DFT results

compound  space group  functional  remark  result  expt.
boron carbide  Cm  r2SCAN  -  dE_g/dT at 300 K -0.21 meV/K; zero-point motion correction to the bandgap -204 meV; band gap renormalization at 300 K -228 meV; change in band gap from 0 to 300 K -24 meV; isotropic average of the electronic dielectric tensor 6.80  -
CaMg5S6  C2/m  r2SCAN  -  phonon-induced slope of E_g(T) at 300 K without thermal expansion -0.46 meV/K; electron-phonon zero-point renormalization of the band gap (fixed lattice) -200 meV; electron-phonon renormalization of the band gap at 300 K (fixed lattice) -270 meV  -
Hg3BeS4  I-42m  r2SCAN  -  dE_g/dT due to thermal expansion at 300 K -0.04 meV/K; band gap shift due to zero-point lattice expansion -14 meV; lattice-expansion term of the band-gap renormalisation at 300 K -19 meV  -
Sc2Se3  Fddd  r2SCAN  -  dE_g/dT at 300 K 0.01 meV/K; zero-point motion correction to the bandgap -52 meV; band gap renormalization at 300 K -42 meV; change in band gap from 0 to 300 K 10 meV; isotropic average of the electronic dielectric tensor 8.40  -
indium sulfide  R-3c  r2SCAN  -  dE_g/dT due to thermal expansion at 300 K -0.24 meV/K; band gap shift due to zero-point lattice expansion -40 meV; lattice-expansion term of the band-gap renormalisation at 300 K -87 meV  -
AgCuCdSiSe4  I-4  r2SCAN  -  dE_g/dT due to thermal expansion at 300 K -0.07 meV/K; band gap shift due to zero-point lattice expansion -15 meV; lattice-expansion term of the band-gap renormalisation at 300 K -25 meV  -
zinc-blende InP  F-43m  r2SCAN  -  dE_g/dT due to thermal expansion at 300 K -0.06 meV/K; band gap shift due to zero-point lattice expansion -23 meV; lattice-expansion term of the band-gap renormalisation at 300 K -30 meV  -
Sr3Al4O9  P-1  r2SCAN  -  dE_g/dT at 300 K -1.31 meV/K; zero-point motion correction to the bandgap -675 meV; band gap renormalization at 300 K -920 meV; change in band gap from 0 to 300 K -245 meV; isotropic average of the electronic dielectric tensor 2.80  -
Li2TaNbO6  R3  r2SCAN  -  dE_g/dT due to thermal expansion at 300 K -0.09 meV/K; band gap shift due to zero-point lattice expansion -25 meV; lattice-expansion term of the band-gap renormalisation at 300 K -39 meV  -
anhydrite II (calcium sulfate)  -  r2SCAN  -  dE_g/dT at 300 K -1.52 meV/K; zero-point motion correction to the bandgap -801 meV; band gap renormalization at 300 K -1065 meV; change in band gap from 0 to 300 K -264 meV; isotropic average of the electronic dielectric tensor 2.60  electronic permittivity = 2.5 (anhydrite, polycrystal, at optical frequencies)
double perovskite Sr2ScSbO6  P2_1/c  r2SCAN  -  phonon-induced slope of E_g(T) at 300 K without thermal expansion -0.72 meV/K; electron-phonon zero-point renormalization of the band gap (fixed lattice) -577 meV; electron-phonon renormalization of the band gap at 300 K (fixed lattice) -687 meV  -
Ca2Ga2SiO6(OH)2  I-42m  r2SCAN  -  dE_g/dT at 300 K -1.50 meV/K; zero-point motion correction to the bandgap -877 meV; band gap renormalization at 300 K -1122 meV; change in band gap from 0 to 300 K -245 meV; isotropic average of the electronic dielectric tensor 2.90  -
zircon-type ScPO4  I41/amd  r2SCAN  -  dE_g/dT due to thermal expansion at 300 K -0.11 meV/K; band gap shift due to zero-point lattice expansion -48 meV; lattice-expansion term of the band-gap renormalisation at 300 K -65 meV  -
Tm2MgSe4 spinel  -  r2SCAN  4f levels left out  phonon-induced slope of E_g(T) at 300 K without thermal expansion -0.28 meV/K; electron-phonon zero-point renormalization of the band gap (fixed lattice) -97 meV; electron-phonon renormalization of the band gap at 300 K (fixed lattice) -148 meV  -
BaCuScS3  Cmcm  r2SCAN  -  phonon-induced slope of E_g(T) at 300 K without thermal expansion -0.24 meV/K; electron-phonon zero-point renormalization of the band gap (fixed lattice) -112 meV; electron-phonon renormalization of the band gap at 300 K (fixed lattice) -152 meV  -
monoclinic copper germanium sulfide  -  r2SCAN  -  dE_g/dT at 300 K -0.22 meV/K; zero-point motion correction to the bandgap -70 meV; band gap renormalization at 300 K -103 meV; change in band gap from 0 to 300 K -33 meV; isotropic average of the electronic dielectric tensor 11.50  -